Computed values

When the (010) face of monoclinic Ag5 Sn1 (C2/m) (8.8-Å-thick slab) is calculated with r2SCAN, the surface energy is 0.9 J/m². When the (100) face of tetragonal Ca1 Ga2 Pt1 Rh1 (P4/nmm) (4.2-Å-thick slab) is calculated with HSE06 (remark: doubtful: it includes the strain energy of another functional's geometry), the surface energy is 1.2 J/m². When the (110) face of tetragonal Ca1 Ga5 Sc4 (P4/mmm) (9.5-Å-thick slab) is calculated with HSE06 (remark: doubtful: it includes the strain energy of another functional's geometry), the surface energy is 1.0 J/m². When the (100) face of tetragonal Ag1 Ge2 Hf1 (P4/nmm) (7.7-Å-thick slab) is calculated with HSE06 (remark: doubtful: it includes the strain energy of another functional's geometry), the surface energy is 1.6 J/m². When the (110) face of monoclinic Cu3 Pd2 Y2 (C2/m) (7.7-Å-thick slab) is calculated with LDA (remark: doubtful: it includes the strain energy of another functional's geometry), the surface energy is 1.9 J/m². When the (311) face of Cu3Au-type PdCu3 (5.5-Å-thick slab) is calculated with PBEsol, the surface energy is 2.0 J/m². We ran HSE06 on the (10-10) face of trigonal C1 Hf4 N3 (P-3m1) (13.6-Å-thick slab) (remark: doubtful: it includes the strain energy of another functional's geometry) and found that its surface energy is 2.4 J/m². We ran HSE06 on the (100) face of tetragonal Ga1 I5 Rb4 (I4) (11.2-Å-thick slab) (remark: doubtful: it includes the strain energy of another functional's geometry) and found that its surface energy is 0.1 J/m². We ran PBEsol on the (100) surface of Fe2Pd3Ni (C2/m) (3.9 Å film) and found that its surface energy is 2.1 J/m². When the (010) face of triclinic I2 Pd1 Se1 (P-1) (6.3-Å-thick slab) is calculated with PBEsol, the surface energy is 0.4 J/m². We ran HSE06 on the (010) face of orthorhombic Au3 Sb2 (Ibam) (17.0-Å-thick slab) (remark: doubtful: it includes the strain energy of another functional's geometry) and found that its surface energy is 0.4 J/m². When the (010) face of orthorhombic Ru1 Sc1 Ta2 (Immm) (6.7-Å-thick slab) is calculated with HSE06 (remark: doubtful: it includes the strain energy of another functional's geometry), the surface energy is 2.4 J/m². We ran WC on the (11-20) face of trigonal Ag2 Na1 Se2 Tl1 (P-3m1) (4.5-Å-thick slab) (remark: doubtful: it includes the strain energy of another functional's geometry) and found that its surface energy is 0.4 J/m². We ran r2SCAN on the (010) face of orthorhombic Nb2 O8 Ru1 W1 (Cmmm) (3.4-Å-thick slab) and found that its surface energy is 1.2 J/m². When the (001) face of tetragonal Ni4 Rh3 (I4/mmm) (12.2-Å-thick slab) is calculated with r2SCAN, the surface energy is 2.4 J/m². When the (010) surface of lithium azide (LiN3) (C2/m) (11.5 Å film) is calculated with HISS (remark: doubtful: it includes the strain energy of another functional's geometry), the surface energy is 0.2 J/m². We ran HSE06 on the (100) face of monoclinic N7 Sc5 Y2 (C2/m) (10.2-Å-thick slab) and found that its surface energy is 1.4 J/m². When the (001) face of monoclinic Gd1 O3 Sc1 (P2_1/m) (12.0-Å-thick slab) is calculated with MACE-MPA-0 (machine-learned potential), the surface energy is 0.8 J/m². We ran PBEsol on the (110) surface of CaRu2Ga3 (Cmcm) (12.1 Å film) and found that its surface energy is 1.5 J/m². We ran HISS on the (11-20) face of rhombohedral Ba4 Br1 H1 N2 (R-3m) (6.0-Å-thick slab) (remark: doubtful: it includes the strain energy of another functional's geometry) and found that its surface energy is 0.6 J/m². When the (100) surface of Ca4PbTe5 (I4/mmm) (4.5 Å film) is calculated with PET-MAD-S 1.6 (machine-learned potential), the surface energy is 0.5 J/m². When the (10-10) face of hexagonal Hf6 P2 Pt1 (P-62m) (19.0-Å-thick slab) is calculated with MACE-MPA-0 (machine-learned potential), the surface energy is 1.2 J/m². When the (110) face of tetragonal Au1 Nb5 Pd4 (P4/mmm) (7.9-Å-thick slab) is calculated with HISS (remark: doubtful: it includes the strain energy of another functional's geometry), the surface energy is 2.3 J/m². When the (010) face of orthorhombic Al4 Au1 Pd1 Y2 (Amm2) (4.3-Å-thick slab) is calculated with PET-MAD-S 1.6 (machine-learned potential), the surface energy is 1.5 J/m².